Calculated properties

SnGeSe2 (Pmc21) by LDA → direction-averaged hole mass mh (harmonic mean) 0.346 m₀
Li4NH (lithium nitride hydride) (I41/a), (100) biaxial strain, ε = +2% by GGA-PBEsol → direction-averaged hole mass mh (harmonic mean) 2.316 m₀, strain energy 1.657 meV atom⁻¹, direction-averaged in-plane stress σip (positive for tension) 1.736 GPa
Ga7PAs6 (R3m) by GGA-PBE (remark: doubtful: the gap is so narrow that the bands may be inverted) → direction-averaged hole mass mh (harmonic mean) 0.056 m₀
LiLaTi2O6 (I-42m), at 4.5 GPa by r²SCAN (remark: doubtful) → direction-averaged hole mass mh (harmonic mean) 2.459 m₀
beta-quartz silica, [1-100] axis strained uniaxially by -1.5% by GGA-PBE (remark: doubtful) → direction-averaged hole mass mh (harmonic mean) 2.946 m₀
ScBiSb2Se2Te4, two-dimensional crystal, uniaxial ε = +1.5% along the shortest lattice translation by GGA-PBE → direction-averaged hole mass mh (harmonic mean) 0.921 m₀, strain energy 1.231 meV atom⁻¹, uniaxial membrane stress (negative in compression) 0.862 N/m
Ge3Sn3N8 (P-6) by LDA (remark: doubtful) → direction-averaged hole mass mh (harmonic mean) 2.577 m₀
BaSrZrSnO6 (Pmmm) by GGA-PBE (remark: doubtful) → direction-averaged hole mass mh (harmonic mean) 1.158 m₀